AM05 gives Cr$_{2}$MoO$_{9}$ [#123] (remark: doubtful) a density of states within about 0.4 eV of the Fermi level of 0.465 states/eV per atom.

RPBE gives C$_{2}$HfNb [#69] a density of states within about 0.4 eV of the Fermi level of 0.287 states/eV per atom.

revPBE+D3(BJ) predicts that In3NAsSb [P3m1] (at 1 GPa) has a density of states within about 0.4 eV of the Fermi level of 0.142 states/eV per atom.

GFN1-xTB (tight binding) gives ordered Sn$_{0.25}$Si$_{1.25}$Ge$_{0.5}$C [#156] ((10-10)-plane biaxial strain: +1%) a density of states within about 0.4 eV of the Fermi level of 0.102 states/eV per atom, an energy relative to the unstrained cell of 2.556 meV/atom and a mean in-plane stress, positive in tension of 2.519 GPa.

DFT (LDA) predicts that HfNb3O8 [Immm] has a density of states within about 0.4 eV of the Fermi level of 0.549 states/eV per atom.

In experiments on HgMn (Pm-3m), the ordered moment is 3.7 μB (powder, for Mn, neutron diffraction). r²SCAN+rVV10 predicts that CsCl-type HgMn [#221] has a density of states within about 0.4 eV of the Fermi level of 0.458 states/eV per atom and a largest spin moment on one atom of 4.154 μB.

DFT-PBE predicts that Mo$_{2}$N$_{6}$Nb$_{3}$Zr [#156] ((0001)-plane biaxial strain: -1.2%) has a density of states within about 0.4 eV of the Fermi level of 0.356 states/eV per atom, an energy relative to the unstrained cell of 6.159 meV/atom and a mean in-plane stress, positive in tension of -7.606 GPa.

DFT-PBEsol gives C$_{8}$Ta$_{4}$W$_{3}$Zr [#160] ((0001)-plane biaxial strain: -2.4%) a density of states within about 0.4 eV of the Fermi level of 0.359 states/eV per atom and a mean in-plane stress, positive in tension of -14.93 GPa.

LAK gives CN$_{5}$V$_{7}$W [#38] (+5.4% [100]/[010] shear strain) a density of states within about 0.4 eV of the Fermi level of 0.459 states/eV per atom.

DFT-PBEsol gives C$_{3}$Hf$_{2}$N$_{3}$Zr$_{4}$ [#12] ((100)-plane biaxial strain: +2.4%) a density of states within about 0.4 eV of the Fermi level of 0.258 states/eV per atom.

DFT-PBEsol gives Al$_{3}$C$_{4}$Ta$_{2}$ [#194] a density of states within about 0.4 eV of the Fermi level of 0.135 states/eV per atom.

DFT-r2SCAN gives Ba$_{2}$Cu$_{3}$O$_{8}$Y [#123] ((001)-plane biaxial strain: -2%) a density of states within about 0.4 eV of the Fermi level of 0.398 states/eV per atom and a mean in-plane stress, positive in tension of -7.516 GPa.